First-principles data

We ran diffusion Monte Carlo on cohesion (with LDA's fixed nodes) on ZrSe2Cl2 (C2/m) and found that its DMC cohesive energy is 4.242 eV/atom. Experiment gives KAlSi3O8 (P-1) a cohesive energy of 5.8108 eV per atom (microcline, 298 K, thermochemical). When KAlSi3O8 (P-1) is calculated with diffusion Monte Carlo on cohesion (with LDA's fixed nodes), the DMC cohesive energy is 6.29 eV/atom.